Calculated properties

At the r2SCAN meta-GGA level, a two-dimensional crystal of GeSeTe (on the lattice of PtSeTe) (remark: doubtful: a control may not isolate what it is meant to, or may not be quite as described) shows a work function φ of 5.37 eV.